Computed values

Q: What does r2SCAN+rVV10 with HSE06 band edges give for interstitial Ta (Ta(i)) in monoclinic As2Se3 (using elemental reference phases for the atomic chemical potentials) (remark: a lower state may be missing; not checked against measurements)?
A: The formation energy with the Fermi level at midgap is 0.32 eV and the preferred defect charge q with the electron chemical potential at mid-gap is 1 e.

Task: estimate the HSE06 result for interstitial P (P(i)) in polar orthorhombic HfO2 (Pca21, #29) (using elemental reference phases for the atomic chemical potentials) (remark: a lower state may be missing; not checked against measurements).
Answer: formation energy with the Fermi level at midgap 4.68 eV, preferred defect charge q with the electron chemical potential at mid-gap 3 e, ΔEf(q = +3) with the Fermi energy at the VBM -4.42 eV, ΔEf(q = +1) with the Fermi energy at the VBM 2.63 eV, ΔEf(q = -1) with the Fermi energy at the VBM 10.34 eV and ΔEf(q = -3) with the Fermi energy at the VBM 19.03 eV

Q: What does rev-vdW-DF2 with HSE06 band edges give for interstitial P (P(i)) in ordered In0.75Al0.25As (P-43m, #215) (chemically ordered alloy, elemental reservoirs (Δμi = 0 for all species)) (remark: a lower state may be missing; not checked against measurements)?
A: The formation energy with the Fermi level at midgap is 2.36 eV and the preferred defect charge q with the electron chemical potential at mid-gap is 1 e.

Task: estimate the rev-vdW-DF2 with HSE06 band edges result for P on Al's site in YAG (Y3Al5O12) (Ia-3d) (on the 24d site with 4 O neighbours at a mean 1.77 Å, with the pure elements as reservoirs) (remark: not checked against measurements).
Answer: formation energy with the Fermi level at midgap 2.19 eV and preferred defect charge q with the electron chemical potential at mid-gap 2 e

Task: estimate the HSE06 result for S on O's site in hexagonal La2O3 (P-3m1) (on the 1a site with 6 La + 6 O neighbours at a mean 2.94 Å, with the pure elements as reservoirs) (remark: not checked against measurements).
Answer: formation energy with the Fermi level at midgap 1.92 eV, preferred defect charge q with the electron chemical potential at mid-gap 0.00 e and ΔEf(q = 0) with the Fermi energy at the VBM 1.92 eV

Q: What does HSE06 give for Al substituting for Sc (AlSc) in C-type Sc2O3 (8a site, 6-fold coordinated by O, average neighbour distance 2.12 Å, with elemental reservoirs) (remark: a hybrid suits this metal reservoir poorly; not checked against measurements)?
A: The formation energy with the Fermi level at midgap is 2.17 eV, the preferred defect charge q with the electron chemical potential at mid-gap is 0.00 e, the ΔEf(q = +2) with the Fermi energy at the VBM is 1.13 eV and the ΔEf(q = 0) with the Fermi energy at the VBM is 2.17 eV.

Q: What does rev-vdW-DF2 with HSE06 band edges give for Zr substituting for Cu (ZrCu) in cuprite (Cu2O) (using elemental reference phases for the atomic chemical potentials) (remark: not checked against measurements)?
A: The formation energy with the Fermi level at midgap is -2.03 eV and the preferred defect charge q with the electron chemical potential at mid-gap is 1 e.

Q: What does HSE06 give for Hf substituting for Li (HfLi) in rhombohedral LiNbO3 (R3c, #161) (using elemental reference phases for the atomic chemical potentials) (remark: a hybrid suits this metal reservoir poorly; not checked against measurements)?
A: The formation energy with the Fermi level at midgap is -5.46 eV, the preferred defect charge q with the electron chemical potential at mid-gap is 3 e, the ΔEf(q = +3) with the Fermi energy at the VBM is -13.30 eV and the ΔEf(q = +2) with the Fermi energy at the VBM is -8.98 eV.

Task: estimate the r2SCAN with HSE06 band edges result for Zr on Ge's site in alpha-quartz GeO2 (P3121) (with the pure elements as reservoirs) (remark: not checked against measurements).
Answer: formation energy with the Fermi level at midgap -4.67 eV and preferred defect charge q with the electron chemical potential at mid-gap 0.00 e

Q: What does rev-vdW-DF2 with HSE06 band edges give for Fe substituting for C (FeC) in beta-SiC (using elemental reference phases for the atomic chemical potentials) (remark: not checked against measurements)?
A: The formation energy with the Fermi level at midgap is 4.46 eV and the preferred defect charge q with the electron chemical potential at mid-gap is 1 e.

Task: estimate the r2SCAN+rVV10 with HSE06 band edges result for Pd substituting for Mo (PdMo) in molybdenite (MoS2) (P63/mmc, #194) (using elemental reference phases for the atomic chemical potentials) (remark: a lower state may be missing; not checked against measurements).
Answer: formation energy with the Fermi level at midgap 5.12 eV and preferred defect charge q with the electron chemical potential at mid-gap -1 e

Q: What does r2SCAN with HSE06 band edges give for interstitial Na (Na(i)) in B-Ta2O5 (using elemental reference phases for the atomic chemical potentials) (remark: a lower state may be missing; not checked against measurements)?
A: The formation energy with the Fermi level at midgap is -1.97 eV and the preferred defect charge q with the electron chemical potential at mid-gap is 1 e.